With r2SCAN, we obtain for the (211) surface of BaMo3B3 [Pm-3n] (remark: perhaps lowered by a distortion) a surface energy of 1.04 J m-2. Calculations on Ba2Pd (1 1 1) [Fm-3m, #225] with r2SCAN+rVV10 yield a surface energy of 0.44 J m-2. Calculations on HoIrGa (1 0 1) [Pnma, #62] with r2SCAN yield a surface energy of 1.47 J m-2. With PBE, we obtain for V5Pt (0001) [P-3m1, #164] a surface energy of 2.64 J m-2. With r2SCAN+rVV10, we obtain for the (111) surface of Yb3SiO [Pnma] a surface energy of 1.33 J m-2. Calculations on CsCaP (0001) [P63/mmc, #194] with r2SCAN+rVV10 yield a surface energy of 0.27 J m-2. Calculations on ScTiRu2 (1 1 0) [Fm-3m, #225] with r2SCAN+rVV10 yield a surface energy of 2.64 J m-2. Calculations on TlScSe2 (0001) [P-3m1, #164] with r2SCAN+rVV10 yield a surface energy of 0.30 J m-2.